Calculated properties

rev-vdW-DF2 gives the Ti(0001) slab with a single Ag-for-Ti substitution at 2.2 Å depth (remark: magnetic, but relaxed without spin) a height of the silver atom over the uppermost atoms of the pristine surface of -2.31 Å, a shift of Ag from its lattice site of 0.15 Å, a distance between Ag and the closest Ti atom of 2.81 Å, a QTAIM charge of Ag of -1.47 e and a max. host atom displacement of 0.10 Å.
ωB97M-V/SMD//B3LYP-D4 gives TS3 of aqueous Si-N bond cleavage in SiF3-N(SiH3)2 (a silicon nitride cluster model) by F⁻ (1 further explicit water, etchant at 1 mol/L, associative path; at this point: H transfer) a Si–N(leaving group) Wiberg bond index of 0.43, an intrinsic atomic orbital partial charge on the central silicon atom of 1.97 e and an IAO partial charge of the leaving nitrogen atom of -1.26 e.
r2SCAN predicts that diffusion of the N vacancy along the Σ13 (320)[001] symmetric tilt grain boundary in rock-salt TiN (remark: not checked against measurements) has a segregation energy relative to the same defect in bulk TiN (negative = favourable) of -0.36 eV.
HSE06-D3(BJ)//r2SCAN+rVV10 predicts that the reaction Mg* + 2 F* + en(g) → Mg vacancy + MgF2(en)(g) (en = ethylenediamine) at a top Mg atom (originally bonded to 5 F) on (110) facet of MgF2 (in-plane supercell area: 1.58 nm2) (remark: not checked against measurements) has an overall reaction energy per atom removed of 3.87 eV.
rev-vdW-DF2 gives an ordered monolayer of the thiol C6H6S (R-SH → RS* + ½ H2, R = phenyl) on bare Pd(111) (3.81 molecules per nm², 2 per cell) (remark: this kind of calculation missed its lab check; r2SCAN+rVV10's magnetism here may be an artefact) a film thickness from the topmost atom of the uncoated substrate to the topmost atom of the monolayer, ignoring hydrogen of 4.9 Å.
PBEsol predicts that diffusion of Mo along the (10-13)[1-210] symmetric tilt GB in hcp Ru (remark: the same calculation in r2SCAN missed its lab check) has an E(substitutional Mo) − E(most stable Mo state there) of 0.00 eV and a ΔE(Mo_Ru–V_Ru) vs. the lowest-energy Mo configuration there of 2.19 eV.
HISS gives missing O atom with N added, near the boundary of amorphous HfO2 on amorphous In2O3 (2.4 Å into the a-In2O3 from interface 1) (remark: one site in one model; a lower structure may be missing; includes a wider rearrangement of the stack; not checked against measurements) a ΔE of the passivation reaction with N2 molecules as reference, EF = midgap of a-In2O3 (ΔE < 0 exothermic) of 0.69 eV and an E_reaction (passivation by NH3, −3/2 H2) at EF = E_midgap of a-In2O3, negative for exothermic of 1.92 eV.
HSE06 ΔSCF on r2SCAN+rVV10 geometries predicts that a Ti atom (in C4H12O4Ti; bonded to 4 O, and to Cl of the surface) of reacted Ti(OMe)4 (turned into C4H12ClO4Ti (with Cl from the slab, on Si)) on Si(100)-(2×1), with one Cl on each dimer atom (coverage 0.85 per nm²) (remark: not checked against measurements; other products may be lower; less sure, as electrons probably drifted into a level that the hole pulls down; less sure for a transition metal in a compound) has a core-level Ti 2p3/2 binding-energy shift (relative to Ti bonded to 4 O in gaseous Ti(OMe)4) of 0.07 eV.
r2SCAN-D4/SMD//B3LYP-D4 predicts that the HF2⁻-induced splitting of the Si–Si linkage in SiF3-SiH3 (a molecular model of silicon) in water with NH4⁺ present (with 3 extra water molecules treated explicitly, 1 mol L⁻¹ preassembled etchant, via an associative pathway) (remark: this method missed its lab check) has a ΔG_TS1 referenced to the separate reactants (Si–F bond making and H transfer, T = 25 °C) of 20.0 kJ/mol, a free energy of intermediate 1 (adduct) at 25 °C with respect to the separated reactants of -12.4 kJ/mol, a G(TS2) − G(separated reactants) for the Si–F bond-forming and H-transfer step at 25 °C of 7.5 kJ/mol, a G(INT2, adduct) − G(separated reactants) at 25 °C of -8.0 kJ/mol, a Gibbs energy of the third transition state relative to the separated reactants (Si-Si breaks and H transfer, 25 °C) of 40.4 kJ/mol and a Gibbs energy ΔG of the post-reactive complex relative to the reactants at infinite separation (25 °C) of -148.2 kJ/mol.
optB86b-vdW on r2SCAN geometries predicts that Nb_i in TiTaN2 (I41/amd) (alloy with ordered site occupancies) (remark: not checked against measurements; it pushes an atom of Ti off its site) has a Nb defect formation energy (reference: elemental bulk Nb) of 8.24 eV.
HSE06 gives a Ge monovacancy in the vicinity of the Si0.75Ge0.25(110)/SiO2 interface with Si0.75Ge0.25 epitaxially strained to Si (z = 4.8 Å into Si0.75Ge0.25, with z = 0 at interface 1, site surrounded by 1 Ge and 3 Si nearest neighbours) (remark: one site in one model; one charge is only metastable; the defect moves or rebonds away from this site; its rebonding leaves an atom further out short of a bond; not converged with the cell's size; this method missed its lab check; includes rebonding) a vertical charge transition level above the Si0.75Ge0.25 VBM (charge -3 → -2) of 0.88 eV and a ΔQ between the relaxed geometries of charge states -2 and -3 of 22.1 amu^½ Å.
PBE0-D3(BJ)//ωB97X-D3(BJ) predicts that the gas-phase dissociative electron attachment e⁻ + Hf(NiPr2)(OMe)3 → Hf(NiPr2)(OMe)2 + OCH3⁻ (remark: not checked against measurements) has a thermochemical onset at 0 K of 3.55 eV.
PBEsol on HSE06 geometries predicts that an O vacancy with added N (charge -1; 2.1 Å into the amorphous InGaZn4O7 from the interface; nearest its centre are N at 0.0 Å, Zn at 1.9 Å and Zn at 1.9 Å) in a stack of amorphous Al2O3 on an amorphous InGaZn4O7 substrate (remark: atoms' shifts narrowly missed their lab check; one small model of the interface) has an initial-state ΔBE(O 1s) due to the defect (avg. of 2 atoms, 3.4 Å from defect center) of -0.29 eV, a defect-induced initial-state O 1s CLS of a single atom at 3.5 Å from the centre of the defect of -0.30 eV, a defect-induced initial-state Al 2p CLS of a single atom at 3.6 Å from the centre of the defect of -0.18 eV, a change in O 1s binding energy on introducing the defect (initial-state model, single atom, lower in value of 2 kinds of site 3.6 Å from the defect centre) of -0.33 eV and a defect-induced ΔEB(O 1s) (initial state, one atom 3.6 Å from the defect center, higher of 2 distinct values there) of -0.24 eV.
r2SCAN+rVV10 gives the reaction C2H5* + H* → C2H6(g) (recombinative desorption) at two top atoms that face each other across a trough (Ga-C2H5 and N-H) on otherwise bare GaN(10-10) (1.32 nm² simulation cell) a d(C–H) at the TS (bond formed) of 1.38 Å, a TS bond length of the Ga–C bond that is cleaved of 2.20 Å, a TS bond length of the N–H bond that is cleaved of 1.40 Å and a lower bound on the imaginary frequency of the transition state of 1368 cm⁻¹.
B2GP-PLYP-D3(BJ)//ωB97X-D3(BJ) gives the gas-phase ion-pair formation e⁻ + SiBr(NMe2) → SiBr⁻ + NMe2⁺ (rearranged) + e⁻ (remark: not checked against measurements) a thermochemical onset at 0 K of 8.45 eV.
HSE06 on r2SCAN geometries gives an In atom (bonded to 6 O at 2.09 to 2.31 Å) in amorphous indium-gallium oxide (3:1 In:Ga) (sample 7, generated by quenching, no defect introduced) (remark: such values missed their lab check, which had only other elements; a learned potential made the glass) a ¹¹⁵In nuclear quadrupole coupling constant (C_Q) of -232 MHz.
r2SCAN+rVV10 gives polar orthorhombic (Pca21) HfO2 with Lu on 6.25% of the cation sites and compensating vacancies on 1.56% of the O sites ((111) film, +2% biaxial strain, one Hf30Lu2O63 SQS) a mean Born effective charge on Lu atoms of 3.84 e, a mean Born effective charge on Hf atoms of 5.17 e and a mean Born effective charge on O atoms of -2.58 e.
CCSD(T)//ωB97X-D3(BJ) predicts that Ta(OH)3I2 + H2O → Ta(OH)4I + HI (gas-phase protonolysis) (remark: the same calculation in ωB97M-V missed its lab check on transition metals' reaction enthalpies) has a ΔH of reaction at 298 K of -2.8 kJ/mol.
HSE06 on r2SCAN+rVV10 geometries gives polar Pca2₁ orthorhombic ZrO2 ((101)-oriented layer strained biaxially by +1%, whole-crystal polarization flip in which oxygen goes through the planes of metal atoms, by way of Pbcm) (remark: not checked against measurements) an energy barrier to polarisation reversal, ΔEb of 183.4 meV per formula unit.
HSE06 predicts that In_Ga in ordered Ga0.875Al0.125As (F-43m) (ordered alloy, 24g site, 4 As neighbours at a mean 2.46 Å) has a shortest In–As bond length, q = 0 of 2.58 Å and an In displacement from the ideal lattice site, charge state 0 of 0.02 Å.
HSE06 predicts that the N_O–v_Al pair in theta-Al2O3 (charge -3, spin 1/2, on the Al site with 4 O at a mean 1.77 Å and the O site with 3 Al at a mean 1.83 Å, about Cs symmetry, nucleus: Al with 5 O at 1.87 to 2.06 Å and 1 N at 1.92 Å, 1.92 Å from the atom with the most spin, mean of 2 alike) (remark: the isotropic part lacks core polarization) has a principal ²⁷Al hyperfine coupling of smallest magnitude of -25.2 MHz, an intermediate-magnitude principal component of A(²⁷Al) of -31.8 MHz and a largest-magnitude principal value of the ²⁷Al hyperfine tensor of -32.2 MHz.
HSE06 gives bismuth replacing aluminum in Al₇BN₈ (Cm, #8) (chemically ordered alloy, 4b site, 4 N neighbors, mean bond length 1.88 Å) a shortest Bi–N bond length, q = +2 of 2.04 Å, a Bi displacement from the ideal lattice site, charge state +2 of 0.03 Å, a shortest Bi–N bond length, q = +1 of 2.09 Å, a Bi displacement from the ideal lattice site, charge state +1 of 0.13 Å, a shortest Bi–N bond length, q = 0 of 2.12 Å and a Bi displacement from the ideal lattice site, charge state 0 of 0.18 Å.
rev-vdW-DF2 predicts that a bilayer of SnSSe (S-Sn-Se from the bottom) on HfSe2 in AbC CaB stacking (sites lettered from the bottom, anions in capitals, strained to a common lattice) (remark: not checked against measurements) has an electrostatic potential jump from the vacuum below to the vacuum above of 338.2 mV.
r2SCAN gives the Mg_In–N_O pair in bixbyite In2O3 (charge +2, C1 symmetry, local vibrational mode: the 2nd highest of 2, in a phonon gap) (remark: its lab check passed, but had no case like this; may lie within the host's longitudinal optical band) a ²⁴Mg → ²⁶Mg isotope shift of the harmonic frequency (defect Mg atom substituted) of -0.3 cm⁻¹.
r2SCAN gives an In atom (bonded to 6 O; 2.46 Å from the defect) (the higher in shift of 2 such) at interstitial H (charge +1; as a hydroxyl; nearest metals In at 2.5 Å, In at 2.5 Å, In at 2.7 Å, Ga at 2.7 Å and Ga at 2.7 Å) in amorphous indium-gallium oxide (1:2 In:Ga) (remark: not checked against measurements; a learned potential made the glass; without the cell's charged background, about 0.2 eV higher per unit of positive charge; with the core hole its sign may differ) an In 1s XPS binding energy shift (initial-state approximation) referenced to the mean of all In sites in the defect-free film of 0.43 eV and an initial-state In 1s core-level binding energy shift relative to the same atom in the defect-free structure of 0.10 eV.
r2SCAN+rVV10 predicts that MoF6 adsorbed on the clean β-Si3N4(0001) surface (associative (non-dissociative) adsorption at 0.67 nm⁻²) (remark: partly dissociated, with a bond stretched by over 18%; the gap nearly closes, so it's sensitive to the cell and method; the surface is metastable, as it has a lower form; at best metastable, as a reacted form is lower in r2SCAN+rVV10) has an E_def(surface) of 0.44 eV, an energy cost of distorting the adsorbate from its free geometry to its adsorbed geometry of 1.24 eV, an interaction energy of the deformed adsorbate and surface of -3.48 eV and a change in nonlocal dispersion energy on adsorption of -0.26 eV.
HSE06 gives a vacant O site near the interface of the HfO2/SiO2 stack on the (110) face of Si (0.1 Å into the amorphous HfO2 from interface 2, the first interface of SiO2 with HfO2, at a site bonded to 2 Hf + 1 Si) (remark: one site in one model) a net spin moment of the cell at charge 0 of 0.00 μ_B and a shortest distance between neighbouring atoms across the vacancy, Si-Hf, charge state 0 of 3.28 Å.
HSE06 gives the In_Ga–v_Ga pair in beta-Ga2O3 (C2/m) (charge -1, spin 1, on the Ga site with 4 O at a mean 1.84 Å and the Ga site with 6 O at a mean 2.00 Å, about Cs symmetry, nucleus: O with 2 Ga at 1.98 Å, with the most spin) an isotropic ¹⁷O HFCC of -24.0 MHz, a ¹⁷O dipolar hyperfine coupling T (A∥ = a_iso + 2T) of -67.7 MHz, an oxygen-17 quadrupole coupling constant (QCC) of -14.6 MHz, a quadrupole asymmetry parameter of 0.29, a spin-up minus spin-down electron count in the atom's Voronoi cell of 0.933 electrons and a spin-up minus spin-down s occupation in the atom's PAW sphere of 0.013 electrons.
PBEsol ΔSCF on HSE06 geometries gives a Si atom (bonded to 3 O at 1.63 to 1.64 Å and 1 N at 1.70 Å; bonded to the added N; 5.7 Å into the amorphous SiO2 from the other interface) at an O vacancy with added NH (charge 0; 6.3 Å into the amorphous SiO2 from the interface) in a stack of a-SiO2/a-InGaZnO4 stack (model 2) (remark: atoms' shifts narrowly missed their lab check; one small model of the interface; the frozen core made Si's shifts 12% too large in test molecules) a Si 2p binding energy shift relative to the average inside the defect-free amorphous SiO2 of -0.13 eV, a Si 2p ΔBE (initial-state part, ref. mean BE inside a-SiO2 without the defect) of -0.02 eV and a Si 2p CLS, screening part (ref. mean line inside defect-free a-SiO2) of -0.11 eV.
PBE0-D3(BJ)/SMD//B3LYP-D4 gives Si–O bond cleavage in water of the SiON model cluster Si(NH2)(OH)2–OSiH3 by two equivalents of HF (with 3 extra water molecules treated explicitly, 1 mol L⁻¹ preassembled etchant, via an associative pathway) (remark: this method missed its lab check) a ΔG(separated reactants → reactant complex) at 25 °C of -11.6 kJ/mol, a G_rel of the 1st TS (Si–F formation with 2-fold H transfer, 25 °C, separated reactants as reference) of 12.2 kJ/mol, a free energy of intermediate 1 (adduct) at 25 °C with respect to the separated reactants of -39.1 kJ/mol, a ΔG(TS2) vs. separated reactants (Si–F formation, 3 H transfers, 25 °C) of 9.9 kJ/mol, a G(INT2, adduct) − G(separated reactants) at 25 °C of -33.0 kJ/mol and a free energy of the third transition state (3 hydrogen transfers) relative to the isolated reactants at 25 °C of -13.4 kJ/mol.
HISS predicts that an O vacancy with added H near the interface of SiO2 on Si(001) (5.3 Å into the amorphous SiO2 from interface 1) (remark: one site in one model; the same calculation in HSE06 missed its lab check) has an energy of the +1/0 charge transition level above the valence-band maximum of silicon of 1.16 eV.
r2SCAN+rVV10 gives a neutral Sc atom on Ga's site in clean GaN(000-1)-2×2 with Ga adatoms (1.05 nm² cell) a mean length of the Sc atom's bonds to the host (in an adatom's place) of 2.04 Å, an average scandium–host bond length (scandium in the second atomic layer) of 2.12 Å, a mean host–Sc bond length, layer 4 of 2.06 Å and a mean Sc-host bond distance (Sc in the 6th atomic layer) of 2.06 Å.